Calculated properties

r2SCAN meta-GGA predicts that BLa$_{3}$O$_{6}$ [Pmn2$_{1}$, no. 31] has a cell volume per atom of 18.2 Å^3/atom.